Computed values

Si(111), with one CH3 on each top Si atom, one impact of a neutral 25 eV Ar atom, incident along the normal, on a line that passes 1.03 Å from H 2.3 Å above the top and 1.30 Å from H 2.3 Å above the top, slab at 0 K, depths below the host's highest atom, negative above it by r2SCAN molecular dynamics (remark: one trajectory, not a mean) → slab KE at t = 41 fs 6.63 eV, slab KE at t = 49.2 fs 3.94 eV, slab KE at t = 84.9 fs 6.15 eV, slab KE at t = 110.8 fs 7.05 eV, slab KE at t = 135.3 fs 10.03 eV, slab KE at t = 294.5 fs 7.21 eV